DFT results

When ZrV2Nb3 intermetallic [Imm2, orthorhombic] is calculated with PBEsol, the density of states within about 0.4 eV of the Fermi energy is 1.448 states/eV per atom and the ΔE_mix vs. Fd-3m VNb and Fd-3m ZrNb is 31.49 meV atom⁻¹.
When PtNiTe4 (platinum nickel telluride) [P2/m, monoclinic] is calculated with vdW-DF3-opt1, the density of states within about 0.4 eV of the Fermi energy is 0.497 states/eV per atom.
We ran rMS-RPBEl on Sc3Ti3Ru2Al4 intermetallic [I4/mmm, tetragonal] (+6.75% [100]/[001] shear strain) and found that its density of states within about 0.4 eV of the Fermi energy is 0.732 states/eV per atom, its elastic strain energy is 20.58 meV atom⁻¹ and its shearing stress (τ) is 5.955 GPa.
We ran OFR2 on Hf3Al5B (hafnium aluminum boride) [R32, rhombohedral] and found that its density of states within about 0.4 eV of the Fermi energy is 0.380 states/eV per atom.
We ran SG4 on La3RhZn2 intermetallic [P4/mmm, tetragonal] and found that its density of states within about 0.4 eV of the Fermi energy is 0.883 states/eV per atom.
When Ge2SnTe2S2 [Cm, monoclinic] is calculated with LDA, the density of states within about 0.4 eV of the Fermi energy is 0.374 states/eV per atom.
When Ti6RuAlC4 (titanium ruthenium aluminum carbide) [P-6m2, hexagonal] is calculated with r²SCAN, the density of states within about 0.4 eV of the Fermi energy is 0.370 states/eV per atom.
We ran r2SCAN+SOC on W2AlC (tungsten aluminum carbide) [Cm, monoclinic] and found that its density of states within about 0.4 eV of the Fermi energy is 0.578 states/eV per atom.